First-principles data

formula; case; theory; remark; core-level In 3d binding-energy shift (relative to its element's mean in the defect-free film) [eV]
InGaZnO4 (amorphous, low density, 4.75 g/cm³); "In atom (neighbours O at 2.03, 2.04, 2.20 and 2.22 Å; nearest metal In at 3.27 Å; 2.3 Å from the defect) at an O vacancy (charge +2; the missing O was bonded to 3 In; nearest metals In at 2.2 Å, In at 2.3 Å, In at 2.6 Å, Ga at 3.3 Å and Zn at 3.7 Å)"; r2SCAN ΔSCF; "not checked against measurements; a learned potential made the glass; includes a lasting rearrangement of the glass; without the cell's charged background, about 0.2 eV higher per unit of positive charge"; 1.02